Simulation summary

Crystal	Space group	System	Theory	Remark	Result
intermediate species in the vapor-phase ligand exchange of IrCl3 with SiH2Cl2 producing IrHCl2 and SiHCl3	-	triplet, whose only reacting bonds are the old Ir-Cl and the new Ir-H	PBE0-D3(BJ)//ωB97X-D3(BJ)	not checked against measurements; strong spin-orbit coupling is left out	H_rel (298 K, separated reactants as zero) -116.7 kJ mol⁻¹
non-crystalline In–Ga–Zn oxide with [In]:[Ga]:[Zn] = 5:1:3	-	Zn atom (bonded to 4 O; 2.81 Å from the defect) at an O vacancy (charge +2; the missing O was bonded to 2 In and 2 Zn; nearest metals In at 2.1 Å, Zn at 2.4 Å, In at 2.6 Å, Zn at 2.8 Å and Zn at 2.8 Å)	r2SCAN	not checked against measurements; a learned potential made the glass; includes a lasting rearrangement of the glass; without the cell's charged background, about 0.2 eV higher per unit of positive charge; with the core hole its sign may differ	Zn 1s binding energy shift without final-state effects, relative to the Zn average in the defect-free film -0.22 eV; change in the atom's initial-state Zn 1s binding energy on introducing the defect -0.17 eV
an extra O atom in amorphous Ta50N32O18	-	in one cell, at the most stable site, with nearby atoms Ta 2.05, Ta 2.12, Ta 2.14, Ta 2.21 Å away	r2SCAN	a most stable site has a host atom moved to another place, and a lower one may have been missed; a learned potential made the glass	oxygen vibrational wavenumber in the fixed host (lowest of three modes) 361 cm^-1; O local vibrational mode (LVM) frequency (middle of three, fixed host) 460 cm^-1; vibrational frequency ν_max of O (highest of 3 modes, fixed host) 561 cm^-1
F penetration into Al-terminated θ-CuAl2(001)	-	5.5 F/nm² adlayer (4/cell), weakest-bound atom, subsurface ≤ 2.15 Å deep → 2.15–5 Å deep, most stable site of each range, rest on the surface	BEEF-vdW on rescaled rev-vdW-DF2 geometries	not checked against measurements; not the effective barrier, as the route passes a lower minimum that would trap the atom	saddle-point energy relative to the initial site, ZPE not included 1.45 eV
α-cristobalite SiO2(101) with a surface NH2 density of 4.9 nm⁻²	-	etch step (*O)3SiF + HF(g) → (*O)2SiF2 + *OH (HF breaking the Si-O back bond), lateral cell size: 1.63 nm²	r2SCAN+rVV10	the surface is metastable, as it has a lower form	outward supercell dipole with surface-bound products minus that of the starting surface 0.00 e Å
Si–O bond cleavage in SiF3-OSi(OH)3 (a cluster model of SiO2) by HF2⁻ in aqueous solution	-	with 6 extra explicit water molecules and 1 M etchant, via an associative route other than the lowest route identified	ωB97M-V/C-PCM//B3LYP-D4	this method missed its lab check; rough, as a constrained structure stands in for a saddle	Gibbs free energy barrier at 25 °C (largest rise from the reactants or any preceding minimum) 34.1 kJ mol⁻¹
non-crystalline In–Ga–Zn oxide with [In]:[Ga]:[Zn] = 2:1:2	-	O atom (bonded to 2 Ga and 1 Zn; 3.00 Å from the defect) at an O vacancy (charge +2; the missing O was bonded to 2 In, 1 Ga and 1 Zn; nearest metals Zn at 2.0 Å, Ga at 2.5 Å, In at 2.6 Å, In at 2.7 Å and Ga at 2.8 Å)	LAK on r2SCAN geometries	such values missed their lab check; a learned potential made the glass	NQCC C_Q for ¹⁷O 5.11 MHz
non-crystalline In–Ga–Zn oxide with [In]:[Ga]:[Zn] = 1:2:1	-	Ga atom (bonded to 5 O; 3.19 Å from the defect) at interstitial H (charge -1; as H on metal; nearest metals Ga at 1.5 Å, Zn at 2.3 Å, Ga at 3.1 Å, Ga at 3.2 Å and Ga at 3.2 Å)	LAK on r2SCAN geometries	such values missed their lab check; a learned potential made the glass; usually not the lowest form at this charge; the sign means little, as η is near 1	⁷¹Ga C_Q -10.0 MHz
Si0.5Ge0.5(100)-(2×1), with one H on each dimer atom	-	band of the Ge-H stretch of GeH bonded to three Si (one mode per cell) at the reacting site before the step Si-H* + Hf(NEtMe)4 → Si-Hf(NEtMe)3* + HNEtMe, 1.2 nm² cell	rev-vdW-DF2	one random arrangement of the alloy	harmonic frequency 1979 cm^-1
polar orthorhombic (Pca21) ZrO2 with Ca on 6.25% of the cation sites and Mo on 6.25% of the cation sites	-	stress-free, one quasi-random Zr28Ca2Mo2O64 cell, lowest unconstrained path found for polarization reversal in 32 formula units	LDA	not checked against measurements; the path passes a structure below both polar states; its saddle is one of uniform reversal	ferroelectric switching barrier 12.7 meV per formula unit
non-crystalline In–Ga–Zn oxide with [In]:[Ga]:[Zn] = 1:4:1	-	In atom (bonded to 6 O at 2.10 to 2.20 Å), no defects, quench #3	r2SCAN	such values missed their lab check, which had only other elements; a learned potential made the glass	indium-115 quadrupolar coupling C_Q 87 MHz; asymmetry parameter of the nuclear quadrupole interaction 0.24
hexagonal molybdenum phosphide (MoP)	P-6m2	vacancy-mediated migration of nickel, P-substitutional, in a pair with V_P, rich limits at Δμ_i = 0 or zero vacancy formation energy, whichever is reached first, without other compounds	PBEsol on r2SCAN geometries	the same calculation in r2SCAN missed its lab check; an upper bound; diffusion in real samples may be far faster	activation energy of diffusion with equilibrium vacancies, Mo-rich 3.54 eV; activation energy of diffusion with equilibrium vacancies, P-rich 5.06 eV
MgO(111) after surface hydroxylation, with 13.1 OH/nm² in bridging positions	-	surface O atom (bonded to H, and to C of the adsorbate; donating an H bond to F; 2.4 Å above the adsorbate-free surface's top heavy atom) beside reacted CF2 (split into CHFO (with OH from the slab, with no bond to the surface) and F (on Mg)), surface concentration Γ = 1.09 nm⁻²	PBEsol ΔSCF on r2SCAN+rVV10 geometries	its lab check passed, but had no case like this; other products may be lower; less sure, as electrons probably drifted into a level that the hole pulls down	BE(O 1s) relative to E_vac of the surface prior to adsorption (single-line experimental calibration) 537.79 eV; binding energy offset of the oxygen 1s photoemission peak from the substrate's own peak 5.43 eV
bond scission of adsorbed CH3C(CH2)NCHCHNC(CH3)CH3 that gives CH3C(CH3)NCHCHN* and CH3CCH2* on the Al-terminated (100) surface of NiAl	-	-	rev-vdW-DF2	not checked against measurements	reaction energy relative to isolated adsorbed species, without coadsorbate interactions -0.02 eV
an As dangling bond (backed by two Ga and one As) with added F near the interface of Al2O3 on As-terminated GaAs(001)	-	1.2 Å into the GaAs from interface 2, the lower As-terminated (001) face of GaAs against Al2O3	HSE06	one site in one model; the site was built around H, so may be tight; a lower structure may be missing; the passivant doesn't stay bonded at the defect; the defect moves or rebonds away from this site; its depth differs with its charge; not checked against measurements	energy change upon passivation, with atoms supplied by or released as F2 molecules and the Fermi energy at the center of the GaAs bandgap (negative when exothermic) -3.44 eV; defect passivation reaction energy from HF evolving 1/2 H2, exothermic negative, E_F at midgap of GaAs -0.53 eV
Sr- and Ta-codoped o-Hf0.5Zr0.5O2 (Pca2₁), Sr at 3.12% and Ta at 6.25% of the cation sublattice	-	fully relaxed at zero stress, one Zr15Hf14Ta2SrO64 special quasirandom structure, uniform switching path that exchanges the polar and spacer layers	HSE06 on r2SCAN+rVV10 geometries	-	calculated band gap (at the transition state) 5.55 eV